Relaxed structures from a DFT study of the reaction AsH3(g) → AsH2* + H* (dissociative adsorption) at the two atoms of one dimer (bare Si and bare Si) on clean Si(001)-2×1, with one P atom just under the site

They can include metastable forms and reference structures, such as a clean host or a free molecule. Learned potentials proposed many of the starting structures, and made any amorphous part.

A slab (AsH35PSi111, net moment 1 μB), relaxed in r2SCAN+rVV10 with the first 64 atoms held:
148
Lattice="15.3748 0 0 0 15.3748 0 0 0 25" pbc="T T F"
H 1.922 0.789 6
H 5.766 0.789 6
H 9.609 0.789 6
H 13.453 0.789 6
H 1.922 3.055 6
H 5.766 3.055 6
H 9.609 3.055 6
H 13.453 3.055 6
H 1.922 4.633 6
H 5.766 4.633 6
H 9.609 4.633 6
H 13.453 4.633 6
H 1.922 6.899 6
H 5.766 6.899 6
H 9.609 6.899 6
H 13.453 6.899 6
H 1.922 8.476 6
H 5.766 8.476 6
H 9.609 8.476 6
H 13.453 8.476 6
H 1.922 10.742 6
H 5.766 10.742 6
H 9.609 10.742 6
H 13.453 10.742 6
H 1.922 12.32 6
H 5.766 12.32 6
H 9.609 12.32 6
H 13.453 12.32 6
H 1.922 14.586 6
H 5.766 14.586 6
H 9.609 14.586 6
H 13.453 14.586 6
Si 1.922 1.922 6.968
Si 5.766 1.922 6.968
Si 9.609 1.922 6.968
Si 13.453 1.922 6.968
Si 1.922 5.766 6.968
Si 5.766 5.766 6.968
Si 9.609 5.766 6.968
Si 13.453 5.766 6.968
Si 1.922 9.609 6.968
Si 5.766 9.609 6.968
Si 9.609 9.609 6.968
Si 13.453 9.609 6.968
Si 1.922 13.453 6.968
Si 5.766 13.453 6.968
Si 9.609 13.453 6.968
Si 13.453 13.453 6.968
Si 0 1.922 8.327
Si 3.844 1.922 8.327
Si 7.687 1.922 8.327
Si 11.531 1.922 8.327
Si 0 5.766 8.327
Si 3.844 5.766 8.327
Si 7.687 5.766 8.327
Si 11.531 5.766 8.327
Si 0 9.609 8.327
Si 3.844 9.609 8.327
Si 7.687 9.609 8.327
Si 11.531 9.609 8.327
Si 0 13.453 8.327
Si 3.844 13.453 8.327
Si 7.687 13.453 8.327
Si 11.531 13.453 8.327
Si 3.892 0 9.677
Si 7.659 0.001 9.684
Si 11.565 -0.001 9.698
Si 15.335 0 9.696
Si 3.875 3.846 9.693
Si 7.647 3.839 9.681
Si 11.565 3.846 9.679
Si 15.327 3.845 9.676
Si 3.893 7.684 9.675
Si 7.652 7.69 9.666
Si 11.574 7.687 9.689
Si 15.344 7.687 9.692
Si 3.876 11.532 9.692
Si 7.649 11.532 9.69
Si 11.569 11.53 9.677
Si 15.324 11.531 9.675
Si 1.939 0.002 10.939
Si 1.902 3.846 10.944
Si 9.603 3.824 10.94
Si 1.946 7.688 10.941
Si 9.597 7.705 10.933
Si 1.9 11.534 10.939
Si 9.617 11.535 10.943
Si 9.603 0.01 10.97
Si 5.774 -0.001 11.128
Si 5.77 3.822 11.146
Si 13.447 3.84 11.126
Si 5.783 7.697 11.119
Si 5.762 11.535 11.15
Si 13.446 11.531 11.131
Si 13.449 0.005 11.165
Si 13.459 7.688 11.153
Si 9.616 5.766 12.213
Si 1.917 1.923 12.27
Si 9.595 1.929 12.302
Si 1.952 5.769 12.272
Si 1.923 9.611 12.265
Si 9.612 9.62 12.262
Si 9.615 13.45 12.276
Si 1.92 13.455 12.268
Si 5.804 5.768 12.517
Si 13.441 5.754 12.538
Si 5.768 9.603 12.541
Si 5.771 1.902 12.557
Si 13.429 1.94 12.563
Si 13.444 9.618 12.553
Si 13.444 13.439 12.555
Si 5.77 13.463 12.551
P 7.856 5.784 13.67
Si 3.739 1.805 13.797
Si 7.795 1.884 13.801
Si 0.096 2.036 13.799
Si 11.405 2.083 13.832
Si 11.38 5.645 13.755
Si 0.109 5.653 13.796
Si 3.783 5.871 13.821
Si 3.742 9.499 13.796
Si 7.791 9.456 13.784
Si 0.105 9.72 13.799
Si 11.399 9.705 13.783
Si 0.101 13.34 13.8
Si 11.42 13.347 13.814
Si 7.798 13.543 13.804
Si 3.739 13.567 13.799
Si 0.975 0.001 14.53
Si 10.56 0.027 14.525
Si 2.877 3.839 14.535
Si 0.992 7.685 14.522
Si 2.867 11.533 14.532
Si 8.667 11.488 14.532
Si 10.634 7.669 14.702
Si 8.485 3.893 14.853
Si 8.343 0.021 15.193
Si 8.249 7.564 15.198
Si 10.887 11.514 15.245
Si 3.199 0 15.26
Si 0.649 3.845 15.256
Si 10.861 3.907 15.297
Si 3.216 7.691 15.259
Si 0.642 11.53 15.258
As 11.497 7.564 16.964
H 12.983 7.474 17.149
H 11.029 6.416 17.801
H 11.177 8.733 17.844
